Relaxed structures from a DFT study of Sn on Zn's site in ZnS (F-43m)

They can include metastable forms and reference structures, such as a clean host or a free molecule. Learned potentials proposed many of the starting structures, and made any amorphous part.

A periodic cell (S128SnZn127, charge +2), relaxed in DD-r2SCAN (18.4% exact exchange):
256
Lattice="-10.7866 10.7866 10.7866 10.7866 -10.7866 10.7866 10.7866 10.7866 -10.7866" pbc="T T T"
S 9.398 9.398 -9.398
Zn 10.856 8.007 -8.007
Zn 8.007 10.857 -8.007
S 9.426 6.735 -6.735
S 6.735 9.426 -6.735
Zn 5.395 5.395 -5.395
Zn 10.788 5.379 -5.379
Zn 8.087 8.087 -5.37
Zn 5.379 10.788 -5.379
S 4.043 4.044 -4.044
S 9.433 4.042 -4.042
S 14.827 4.048 -4.048
S 6.738 6.739 -4.041
S 12.129 6.74 -4.043
S 4.042 9.433 -4.042
S 9.436 9.436 -4.037
S 6.74 12.13 -4.043
S 4.048 14.828 -4.048
Zn 5.421 2.714 -2.714
Zn 10.786 2.696 -2.696
Zn 16.156 2.699 -2.699
Zn 2.713 5.422 -2.714
Zn 8.093 5.395 -2.693
Zn 13.479 5.391 -2.693
Zn 5.395 8.094 -2.693
Zn 10.787 8.087 -2.685
Zn 2.695 10.786 -2.696
Zn 8.086 10.788 -2.685
Zn 5.391 13.48 -2.693
Zn 2.699 16.156 -2.699
S 14.823 1.351 -1.351
S 1.35 14.824 -1.351
S 4.062 1.348 -1.348
S 9.439 1.348 -1.348
S 6.743 4.047 -1.343
S 12.132 4.046 -1.35
S 1.347 4.063 -1.348
S 4.046 6.744 -1.343
S 9.437 6.741 -1.346
S 1.348 9.439 -1.348
S 6.741 9.437 -1.346
S 4.045 12.132 -1.35
Zn 2.779 2.779 -0.07
Sn -0.001 0 0
Zn 5.433 0 0
Zn 10.786 0 0
Zn 16.139 0 0
Zn 8.102 2.7 -0.001
Zn 13.471 2.7 0.001
Zn -0.001 5.434 0
Zn 5.407 5.407 -0.002
Zn 10.786 5.393 0
Zn 2.699 8.102 -0.001
Zn 8.091 8.091 0
Zn 0 10.787 0
Zn 5.393 10.787 0
Zn 2.699 13.471 0.001
Zn 0 16.139 0
S 4.062 -1.348 1.348
S 9.439 -1.348 1.348
S 12.133 1.348 1.348
S 17.51 1.348 1.348
S 9.441 4.046 1.349
S 14.829 4.047 1.343
S -1.348 4.063 1.348
S 12.136 6.741 1.345
S -1.349 9.439 1.348
S 4.045 9.441 1.349
S 9.438 9.439 1.347
S 1.348 12.134 1.348
S 6.741 12.136 1.345
S 4.046 14.829 1.343
S 1.347 17.511 1.348
S 14.823 -1.351 1.35
S 1.388 1.389 1.388
S 6.749 1.351 1.35
S 4.051 4.051 1.36
S 1.35 6.749 1.35
S 6.744 6.744 1.353
S -1.351 14.824 1.35
Zn 5.421 -2.714 2.714
Zn 10.786 -2.696 2.695
Zn 16.156 -2.699 2.699
Zn 8.102 -0.001 2.7
Zn 13.471 0.001 2.7
Zn 5.417 2.699 2.699
Zn 10.786 2.696 2.695
Zn 16.151 2.714 2.714
Zn -2.714 5.422 2.714
Zn 2.699 5.417 2.699
Zn 8.093 5.391 2.693
Zn 13.479 5.395 2.693
Zn -0.002 8.102 2.7
Zn 5.391 8.094 2.693
Zn 10.785 8.087 2.684
Zn -2.696 10.786 2.695
Zn 2.695 10.787 2.695
Zn 8.086 10.785 2.684
Zn 0.001 13.471 2.7
Zn 5.395 13.479 2.693
Zn -2.7 16.156 2.699
Zn 2.713 16.151 2.714
Zn 2.779 -0.07 2.779
Zn -0.071 2.779 2.779
S 4.043 -4.044 4.044
S 9.433 -4.042 4.042
S 14.827 -4.048 4.048
S 6.743 -1.343 4.046
S 12.132 -1.349 4.045
S 9.441 1.349 4.045
S 14.829 1.343 4.046
S -4.044 4.044 4.044
S 6.745 4.048 4.048
S 12.14 4.042 4.042
S -1.344 6.744 4.046
S 4.048 6.746 4.048
S 9.443 6.74 4.043
S -4.043 9.433 4.042
S 1.349 9.441 4.045
S 6.74 9.443 4.043
S -1.35 12.132 4.045
S 4.042 12.14 4.042
S -4.049 14.828 4.048
S 1.343 14.829 4.046
S 1.347 -1.348 4.063
S -1.348 1.348 4.063
S 4.051 1.36 4.051
S 1.36 4.051 4.051
Zn 5.395 -5.395 5.395
Zn 10.788 -5.379 5.379
Zn 2.713 -2.714 5.422
Zn 8.093 -2.693 5.395
Zn 13.479 -2.693 5.391
Zn 0 0 5.434
Zn 5.407 -0.001 5.407
Zn 10.786 0 5.393
Zn -2.714 2.714 5.422
Zn 2.699 2.699 5.417
Zn 8.093 2.693 5.391
Zn 13.479 2.693 5.395
Zn -5.396 5.395 5.395
Zn -0.002 5.407 5.407
Zn 5.391 5.391 5.391
Zn 10.785 5.379 5.379
Zn -2.693 8.094 5.395
Zn 2.692 8.094 5.391
Zn 8.072 8.073 5.365
Zn -5.38 10.788 5.379
Zn -0.001 10.787 5.393
Zn 5.379 10.785 5.379
Zn -2.693 13.48 5.391
Zn 2.693 13.479 5.395
S 9.426 -6.735 6.735
S 6.738 -4.041 6.738
S 12.129 -4.043 6.74
S 4.046 -1.343 6.744
S 9.437 -1.346 6.741
S 12.136 1.346 6.741
S 1.35 1.351 6.749
S 6.744 1.353 6.744
S -1.344 4.047 6.744
S 4.048 4.048 6.745
S 9.443 4.043 6.74
S -4.041 6.739 6.738
S 1.353 6.744 6.744
S 6.742 6.743 6.743
S 12.147 6.735 6.735
S -6.736 9.426 6.735
S -1.346 9.437 6.741
S 4.042 9.443 6.74
S 9.438 9.439 6.724
S -4.043 12.13 6.74
S 1.345 12.136 6.741
S 6.735 12.147 6.735
Zn 10.856 -8.007 8.007
Zn 10.716 8.007 8.007
Zn 8.007 10.716 8.007
Zn -8.008 10.857 8.007
Zn 8.087 -5.37 8.087
Zn 5.395 -2.693 8.094
Zn 10.787 -2.685 8.087
Zn 2.699 -0.001 8.102
Zn 8.091 0 8.091
Zn -0.002 2.7 8.102
Zn 5.391 2.693 8.093
Zn 10.785 2.685 8.087
Zn -2.693 5.395 8.094
Zn 2.692 5.391 8.093
Zn 8.072 5.365 8.073
Zn -5.37 8.087 8.087
Zn 0 8.091 8.091
Zn 5.364 8.073 8.073
Zn -2.685 10.788 8.087
Zn 2.684 10.785 8.087
S 9.398 -9.398 9.398
S 6.735 -6.735 9.426
S 4.042 -4.042 9.433
S 9.436 -4.037 9.436
S 1.348 -1.348 9.439
S 6.741 -1.346 9.437
S -1.348 1.348 9.439
S 4.045 1.349 9.441
S 9.438 1.347 9.438
S -4.043 4.042 9.433
S 1.349 4.046 9.441
S 6.74 4.043 9.443
S -6.736 6.735 9.426
S -1.346 6.741 9.437
S 4.042 6.74 9.443
S 9.438 6.724 9.439
S -9.398 9.398 9.398
S -4.038 9.436 9.436
S 1.347 9.439 9.438
S 6.723 9.439 9.439
Zn 8.007 8.007 10.716
Zn 5.379 -5.379 10.788
Zn 2.695 -2.696 10.786
Zn 8.086 -2.685 10.788
Zn 0 0 10.786
Zn 5.393 0 10.786
Zn -2.696 2.696 10.786
Zn 2.695 2.696 10.787
Zn 8.086 2.685 10.785
Zn -5.38 5.379 10.788
Zn 0 5.393 10.786
Zn 5.379 5.379 10.785
Zn -2.685 8.087 10.788
Zn 2.684 8.087 10.785
Zn 8.007 -8.007 10.857
Zn -8.008 8.007 10.857
S 6.74 -4.043 12.13
S 4.045 -1.349 12.132
S 1.348 1.348 12.134
S 6.741 1.346 12.136
S -1.35 4.046 12.132
S 4.042 4.042 12.14
S -4.043 6.74 12.13
S 1.345 6.741 12.136
S 6.735 6.735 12.147
Zn 5.391 -2.693 13.479
Zn 2.699 0.001 13.471
Zn 0.001 2.7 13.471
Zn 5.395 2.693 13.479
Zn -2.693 5.391 13.479
Zn 2.692 5.395 13.479
S 4.048 -4.048 14.827
S 1.35 -1.351 14.824
S 4.046 1.343 14.829
S -1.351 1.351 14.824
S -4.049 4.048 14.827
S 1.343 4.047 14.829
Zn 0 0 16.139
Zn 2.699 -2.699 16.156
Zn -2.7 2.699 16.156
Zn 2.713 2.714 16.151
S 1.347 1.348 17.51

A periodic cell (S128SnZn127, charge +1, net moment 1 μB), relaxed in DD-r2SCAN (18.4% exact exchange):
256
Lattice="-10.7866 10.7866 10.7866 10.7866 -10.7866 10.7866 10.7866 10.7866 -10.7866" pbc="T T T"
Zn 10.78 10.788 -10.78
S 9.435 9.437 -9.435
Zn 10.787 8.095 -8.09
Zn 8.089 10.787 -8.09
S 9.439 6.743 -6.74
S 6.744 9.437 -6.744
S 6.74 14.83 -6.74
Zn 5.384 5.409 -5.384
Zn 10.792 5.412 -5.387
Zn 8.089 8.095 -5.392
Zn 5.399 10.788 -5.399
Zn 10.78 10.785 -5.399
Zn 8.089 13.479 -5.392
Zn 5.386 16.161 -5.387
S 4.055 9.435 -4.055
S 9.451 4.075 -4.015
S 14.839 4.051 -4.039
S 6.744 6.743 -4.044
S 12.14 6.75 -4.039
S 9.437 9.439 -4.045
S 6.742 12.134 -4.045
S 4.038 14.824 -4.039
Zn 5.384 2.705 -2.681
Zn 10.792 2.703 -2.678
Zn 16.183 2.694 -2.696
Zn 2.697 5.392 -2.698
Zn 8.086 5.415 -2.674
Zn 13.484 5.395 -2.695
Zn 5.396 8.093 -2.697
Zn 10.783 8.094 -2.696
Zn 2.718 10.79 -2.718
Zn 8.089 10.787 -2.696
Zn 5.396 13.48 -2.696
Zn 2.695 16.179 -2.695
S 1.354 4.037 -1.354
S 4.053 6.736 -1.354
S 1.377 9.425 -1.378
S 4.044 1.346 -1.346
S 9.439 1.35 -1.347
S 14.842 1.351 -1.337
S 6.744 4.046 -1.346
S 12.14 4.051 -1.34
S 9.441 6.752 -1.337
S 6.742 9.439 -1.348
S 4.046 12.132 -1.349
S 1.345 14.829 -1.346
S 6.738 14.821 -1.338
S 4.038 17.522 -1.34
S 1.337 20.222 -1.338
Zn 0.073 10.816 -0.073
Zn 5.392 0 0.005
Zn 10.787 0 0.005
Zn 16.186 -0.002 0.007
Zn 2.697 2.693 0.003
Zn 8.089 2.698 0.005
Zn 13.483 2.694 0.004
Zn 18.876 2.692 0
Zn 0.006 5.375 -0.006
Zn 5.396 5.393 0.003
Zn 10.783 5.394 0.004
Zn 16.171 5.378 -0.008
Zn 2.715 8.084 -0.006
Zn 8.088 8.096 0.007
Zn 13.467 8.081 -0.008
Zn 5.397 10.787 0
Zn 10.781 10.787 -0.001
Zn 2.711 13.492 -0.008
Zn 8.091 13.477 0.007
Zn 0.008 16.195 -0.008
S -1.221 9.31 1.221
S 4.045 -1.348 1.349
S 9.435 -1.346 1.347
S 14.831 -1.348 1.349
S 1.347 1.348 1.349
S 6.744 1.346 1.347
S 12.134 1.348 1.349
S -1.348 4.044 1.347
S 4.055 4.034 1.346
S 9.437 4.045 1.349
S 1.377 6.712 1.335
S 6.742 6.742 1.349
S 4.046 9.437 1.347
S 1.354 12.136 1.348
S -1.348 14.838 1.348
S 17.53 1.35 1.351
S 14.83 4.043 1.352
S 12.133 6.741 1.352
S 9.439 9.441 1.351
S 6.74 12.132 1.351
S 4.046 14.832 1.351
S 1.348 17.53 1.351
Zn 5.399 -2.69 2.695
Zn 10.78 -2.69 2.699
Zn 16.178 -2.692 2.697
Zn 2.696 0 2.697
Zn 8.089 0 2.697
Zn 13.483 0 2.697
Zn 0 2.692 2.697
Zn 5.399 2.69 2.699
Zn 10.78 2.69 2.695
Zn 16.178 2.692 2.697
Zn -2.697 5.375 2.697
Zn 2.718 5.371 2.7
Zn 8.089 5.393 2.697
Zn 13.461 5.372 2.694
Zn 0.073 8.016 2.727
Zn 5.397 8.089 2.697
Zn 10.781 8.089 2.697
Sn -2.696 10.787 2.696
Zn 2.714 10.787 2.697
Zn 8.089 10.787 2.697
Zn 5.397 13.484 2.697
Zn 0.073 13.557 2.668
Zn -2.697 16.198 2.697
Zn 2.718 16.202 2.694
S 4.055 -4.034 4.048
S 9.437 -4.044 4.045
S 14.83 -4.043 4.042
S 1.347 -1.348 4.045
S 6.744 -1.346 4.047
S 12.134 -1.348 4.045
S -1.352 1.35 4.043
S 4.045 1.348 4.045
S 9.435 1.346 4.047
S 14.831 1.348 4.045
S 1.348 4.043 4.042
S 6.742 4.045 4.045
S 12.124 4.035 4.048
S -1.348 6.735 4.046
S 4.046 6.741 4.042
S 9.437 6.742 4.045
S 1.354 9.437 4.046
S 6.74 9.441 4.043
S 12.133 9.437 4.047
S 4.046 12.136 4.047
S -4.047 14.838 4.046
S 14.802 6.712 4.059
S 1.377 14.861 4.059
S -4.172 9.312 4.172
S -1.221 12.263 4.173
Zn 5.396 -5.393 5.39
Zn 2.697 -2.693 5.391
Zn 8.089 -2.697 5.389
Zn 13.483 -2.693 5.39
Zn 5.392 0 5.389
Zn 10.787 0 5.389
Zn 2.695 2.694 5.39
Zn 8.089 2.698 5.389
Zn 13.482 2.693 5.391
Zn 0.008 5.378 5.402
Zn 5.396 5.394 5.39
Zn 10.782 5.393 5.391
Zn 2.711 8.082 5.402
Zn 8.091 8.096 5.387
Zn 13.464 8.084 5.4
Zn 5.397 10.787 5.394
Zn 10.781 10.787 5.394
Zn 2.715 13.49 5.4
Zn 8.088 13.477 5.387
Zn -2.668 8.017 5.467
Zn -5.467 10.817 5.467
Zn 0.073 10.757 5.467
Zn -2.727 13.557 5.467
S 12.14 -4.051 6.734
S 6.744 -4.045 6.74
S 4.044 -1.345 6.74
S 9.439 -1.35 6.741
S 6.74 1.35 6.741
S 12.135 1.346 6.74
S 1.337 1.351 6.731
S -1.352 4.043 6.742
S 9.435 4.046 6.74
S 4.038 4.051 6.734
S 1.345 6.744 6.74
S 12.126 6.736 6.748
S 6.738 6.752 6.731
S -1.348 9.437 6.749
S 4.046 9.441 6.742
S 9.437 9.439 6.742
S -4.047 12.136 6.749
S 6.742 12.134 6.742
S -6.74 14.829 6.74
S -4.059 6.713 6.771
S -6.771 9.425 6.771
S 1.377 12.148 6.772
Zn 8.086 -5.415 8.068
Zn 5.384 -2.705 8.075
Zn 10.792 -2.703 8.072
Zn 2.674 -0.003 8.068
Zn 8.089 0 8.073
Zn -0.004 2.694 8.09
Zn 5.386 2.703 8.072
Zn 10.794 2.705 8.075
Zn -2.694 5.372 8.112
Zn 2.695 5.395 8.089
Zn 8.093 5.415 8.068
Zn -5.4 8.084 8.109
Zn 0.008 8.081 8.106
Zn 5.396 8.094 8.09
Zn 10.782 8.093 8.091
Zn -8.112 10.79 8.112
Zn -2.697 10.787 8.108
Zn 2.718 10.783 8.112
Zn 8.089 10.787 8.09
S 9.437 -9.439 9.439
S 6.744 -6.743 9.438
S 9.451 -4.075 9.409
S 4.047 -4.043 9.441
S 1.346 -1.345 9.438
S 6.74 -1.349 9.432
S -1.35 1.348 9.439
S 9.438 1.349 9.432
S 4.015 1.362 9.409
S 1.339 4.051 9.433
S 6.728 4.074 9.409
S -1.352 6.741 9.44
S 4.038 6.75 9.433
S 9.435 6.743 9.438
S -4.047 9.437 9.44
S 1.348 9.441 9.44
S 6.742 9.439 9.439
Zn 8.06 -2.77 10.713
Zn 5.319 -0.03 10.713
Zn 8.119 2.77 10.714
Zn 2.677 2.703 10.781
Zn -5.391 5.393 10.791
Zn -0.004 5.394 10.79
Zn 5.386 5.412 10.781
Zn -8.091 8.093 10.791
Zn -2.697 8.089 10.792
Zn 2.695 8.094 10.79
Zn 8.089 8.095 10.786
S 6.613 1.476 12.008
S 6.74 -4.052 12.134
S 4.038 -1.349 12.134
S 1.346 1.35 12.134
S -1.35 4.045 12.136
S 4.015 4.075 12.122
S -4.045 6.742 12.136
S 6.74 6.743 12.134
S 1.337 6.752 12.132
Zn 5.319 -2.77 13.454
Zn 2.678 0 13.484
Zn -0.005 2.698 13.484
Zn 5.319 2.77 13.514
Zn -2.697 5.393 13.484
Zn 2.674 5.415 13.487
S -1.348 1.346 14.829
S 4.037 1.349 14.833
S -4.045 4.045 14.831
S 1.346 4.046 14.829
Zn 2.681 2.705 16.189
Zn -0.004 5.393 16.176
S 1.346 1.345 17.529
S -1.346 4.034 17.518
Zn -0.004 2.693 18.876

A periodic cell (S128SnZn127), relaxed in DD-r2SCAN (18.4% exact exchange):
256
Lattice="-10.7866 10.7866 10.7866 10.7866 -10.7866 10.7866 10.7866 10.7866 -10.7866" pbc="T T T"
S 9.228 9.229 -9.229
Zn 10.785 8.019 -8.018
Zn 8.018 10.786 -8.018
S 9.424 6.687 -6.686
S 6.686 9.425 -6.686
Zn 5.389 5.39 -5.389
Zn 10.791 5.361 -5.361
Zn 8.079 8.081 -5.382
Zn 5.36 10.792 -5.361
S 14.818 4.053 -4.052
S 4.052 14.819 -4.052
S 4.041 4.042 -4.042
S 9.436 4.025 -4.024
S 6.733 6.734 -4.033
S 12.133 6.741 -4.042
S 4.024 9.437 -4.024
S 9.436 9.437 -4.049
S 6.74 12.134 -4.042
Zn 5.397 2.698 -2.698
Zn 10.789 2.684 -2.683
Zn 16.167 2.706 -2.706
Zn 2.697 5.398 -2.698
Zn 8.092 5.391 -2.693
Zn 13.479 5.396 -2.693
Zn 5.39 8.093 -2.693
Zn 10.784 8.091 -2.699
Zn 2.683 10.79 -2.683
Zn 8.09 10.786 -2.699
Zn 5.394 13.48 -2.693
Zn 2.705 16.168 -2.706
S 20.009 1.561 -1.561
S 1.56 20.01 -1.561
S 4.043 1.351 -1.351
S 1.35 4.044 -1.351
S 9.433 1.343 -1.343
S 14.835 1.349 -1.349
S 6.743 4.046 -1.348
S 12.135 4.043 -1.345
S 4.044 6.744 -1.348
S 9.44 6.743 -1.349
S 1.342 9.434 -1.342
S 6.742 9.441 -1.349
S 4.042 12.136 -1.345
S 1.348 14.836 -1.349
Sn 0.001 0.003 -0.002
Zn 5.39 0 0.001
Zn 10.785 0 0
Zn 16.181 0 0
Zn 8.085 2.695 0.001
Zn 13.485 2.695 -0.001
Zn 2.767 2.768 0.002
Zn -0.001 5.391 0.001
Zn 5.425 5.426 -0.005
Zn 10.785 5.393 0
Zn 2.694 8.087 0.001
Zn 8.102 8.103 -0.003
Zn -0.001 10.786 0
Zn 5.392 10.786 0.001
Zn 2.694 13.486 0
Zn -0.001 16.182 0
S 9.433 -1.343 1.343
S 14.835 -1.349 1.35
S 6.735 1.349 1.35
S 12.138 1.343 1.343
S 9.436 4.043 1.346
S 14.828 4.046 1.349
S 1.348 6.736 1.35
S 6.761 6.762 1.35
S -1.344 9.434 1.343
S 4.042 9.437 1.346
S 1.342 12.139 1.343
S -1.351 14.836 1.35
S 4.044 14.829 1.349
S 4.044 -1.352 1.352
S 17.527 1.352 1.352
S -1.353 4.045 1.352
S 4.099 4.101 1.362
S 12.131 6.743 1.35
S 9.442 9.444 1.353
S 6.742 12.132 1.35
S 1.35 17.528 1.352
S 1.56 1.562 1.563
Zn 5.397 -2.699 2.699
Zn 10.789 -2.684 2.684
Zn 16.167 -2.706 2.707
Zn 8.085 0.001 2.696
Zn 13.485 -0.001 2.696
Zn 5.403 2.706 2.707
Zn 10.781 2.683 2.684
Zn 16.173 2.699 2.699
Zn -2.7 5.398 2.699
Zn 2.705 5.405 2.707
Zn 8.092 5.396 2.694
Zn 13.479 5.391 2.694
Zn 0 8.087 2.696
Zn 5.395 8.093 2.694
Zn 10.786 8.091 2.7
Zn -2.685 10.79 2.684
Zn 2.682 10.783 2.684
Zn 8.09 10.787 2.701
Zn -0.002 13.486 2.696
Zn 5.39 13.48 2.694
Zn -2.707 16.169 2.707
Zn 2.698 16.175 2.699
Zn 2.768 0.001 2.77
Zn 0 2.769 2.77
S 4.041 -4.042 4.043
S 9.436 -4.025 4.025
S 1.35 -1.351 4.046
S 6.743 -1.348 4.046
S 12.135 -1.346 4.044
S 9.436 1.345 4.044
S 14.828 1.348 4.046
S -1.353 1.352 4.046
S -4.044 4.042 4.043
S 12.135 4.024 4.025
S -1.349 6.744 4.046
S 9.437 6.741 4.043
S -4.026 9.437 4.025
S 1.344 9.437 4.044
S 6.74 9.439 4.043
S -1.347 12.136 4.044
S 4.023 12.136 4.025
S 1.347 14.829 4.046
S 14.819 -4.053 4.053
S 4.1 1.362 4.102
S 1.361 4.101 4.102
S 6.752 4.053 4.054
S 4.052 6.753 4.054
S -4.054 14.82 4.053
Zn 5.389 -5.39 5.39
Zn 10.791 -5.361 5.361
Zn 2.697 -2.699 5.399
Zn 8.092 -2.694 5.391
Zn 13.479 -2.694 5.396
Zn -0.001 0 5.392
Zn 5.425 -0.006 5.427
Zn 10.785 0 5.394
Zn -2.7 2.699 5.399
Zn 2.705 2.706 5.405
Zn 8.092 2.694 5.396
Zn 13.479 2.693 5.392
Zn -5.391 5.39 5.391
Zn -0.007 5.426 5.427
Zn 5.395 5.397 5.397
Zn 10.78 5.36 5.361
Zn -2.695 8.093 5.392
Zn 2.692 8.093 5.396
Zn 8.087 8.088 5.389
Zn -5.362 10.792 5.361
Zn -0.001 10.787 5.394
Zn 5.359 10.781 5.361
Zn -2.695 13.48 5.396
Zn 2.692 13.48 5.392
S 9.423 -6.686 6.686
S 6.732 -4.033 6.734
S 12.133 -4.043 6.741
S 4.044 -1.348 6.745
S 9.44 -1.35 6.744
S 1.348 1.349 6.737
S 12.131 1.349 6.744
S -1.349 4.046 6.745
S 9.437 4.042 6.741
S -4.034 6.734 6.734
S 6.743 6.744 6.745
S 12.147 6.686 6.686
S -6.687 9.425 6.686
S -1.351 9.441 6.744
S 4.041 9.439 6.741
S 9.434 9.435 6.742
S -4.044 12.135 6.741
S 1.348 12.132 6.744
S 6.684 12.149 6.686
S 6.761 1.349 6.763
S 4.052 4.053 6.754
S 1.348 6.762 6.763
Zn 10.783 -8.018 8.019
Zn 10.786 8.017 8.018
Zn -8.019 10.785 8.019
Zn 8.016 10.788 8.018
Zn 8.079 -5.382 8.081
Zn 5.389 -2.694 8.094
Zn 10.784 -2.7 8.092
Zn 2.694 0.001 8.087
Zn 8.102 -0.004 8.104
Zn 0 2.695 8.088
Zn 5.394 2.694 8.094
Zn 10.786 2.7 8.092
Zn -2.695 5.391 8.094
Zn 2.693 5.396 8.094
Zn 8.087 5.388 8.088
Zn -5.383 8.08 8.081
Zn -0.005 8.103 8.104
Zn 5.387 8.088 8.088
Zn -2.701 10.786 8.092
Zn 2.699 10.788 8.092
S 6.684 -6.686 9.425
S 9.436 -4.05 9.438
S 4.023 -4.025 9.438
S 1.341 -1.343 9.435
S 6.742 -1.35 9.442
S -1.344 1.343 9.435
S 4.042 1.345 9.438
S 9.443 1.352 9.444
S -4.026 4.024 9.438
S 1.344 4.043 9.438
S 6.74 4.042 9.439
S -6.687 6.685 9.425
S -1.351 6.743 9.442
S 4.041 6.741 9.439
S 9.434 6.742 9.436
S -4.051 9.437 9.438
S 1.351 9.444 9.444
S 6.74 9.435 9.436
Zn 8.016 -8.017 10.786
Zn 5.359 -5.36 10.793
Zn 2.682 -2.684 10.791
Zn 8.09 -2.7 10.786
Zn -0.001 0 10.787
Zn 5.392 0 10.787
Zn -2.685 2.683 10.791
Zn 2.683 2.684 10.784
Zn 8.09 2.7 10.788
Zn -5.362 5.36 10.793
Zn -0.001 5.393 10.787
Zn 5.36 5.361 10.782
Zn -8.019 8.017 10.786
Zn 8.017 8.019 10.788
Zn -2.701 8.091 10.786
Zn 2.699 8.091 10.788
S 6.74 -4.042 12.135
S 4.042 -1.346 12.137
S 1.342 1.343 12.14
S 6.742 1.349 12.133
S -1.347 4.043 12.137
S 4.024 4.025 12.137
S -4.044 6.741 12.135
S 1.349 6.743 12.133
S 6.686 6.687 12.149
Zn 5.394 -2.694 13.481
Zn 2.694 -0.001 13.487
Zn -0.002 2.695 13.487
Zn 5.39 2.693 13.481
Zn -2.695 5.395 13.481
Zn 2.692 5.391 13.481
S 4.052 -4.053 14.82
S 1.348 -1.349 14.837
S -1.351 1.349 14.837
S 4.044 1.348 14.83
S 1.347 4.045 14.83
S -4.054 4.053 14.82
Zn 2.705 -2.706 16.169
Zn -0.001 0 16.183
Zn -2.707 2.706 16.169
Zn 2.697 2.698 16.176
S 1.35 1.351 17.53
